With HSE, we obtain for Sn-site C in ordered inverse spinel Zn₂SnO₄ (P4₁22) (remark: this charge state isn't settled) a shortest C–O bond length, q = +4 of 1.27 angstrom, an off-center distance of the C dopant, charge state +4 of 1.32 angstrom, a shortest C–O bond length, q = +2 of 1.27 angstrom, an off-center distance of the C dopant, charge state +2 of 1.15 angstrom, a shortest C–O bond length, q = +1 of 1.28 angstrom and an off-center distance of the C dopant, charge state +1 of 1.19 angstrom.

With HSE, we obtain for a C interstitial defect in romarchite (SnO) a shortest C–O bond length, q = +2 of 1.28 angstrom.